{"formula": "LiSrAs", "sg": "P-6m2, #187", "xc": "SCAN", "calculated band gap E_g [eV]": 0.99}
{"formula": "LuVS4", "sg": "C2/c, #15", "xc": "r²SCAN+SOC", "calculated band gap E_g [eV]": 0.00}
{"formula": "MgZn2Te3", "sg": "Cmc2_1, #36", "xc": "HSE06", "calculated band gap E_g [eV]": 2.58}
{"formula": "GeSi2", "sg": "P-3m1", "case": "at 0.5 GPa", "xc": "B3PW91", "calculated band gap E_g [eV]": 1.59}